Simulation summary

Crystal; System; Functional; Remark; Average reaction energy per molecule [eV]; Reaction energy for returning the most weakly bound molecule to the layer [eV]
bare Ru(0001) surface; full inhibitor layer of acetic acid (bound by AcOH → C2H3O2* + ½ H2), 1.57 nm² slab cell, inhibitor loading 7.6 molecules/nm²; optB88-vdW//r²SCAN+rVV10; r2SCAN+rVV10 missed its lab check on layers' densities and losses; -1.53; -1.20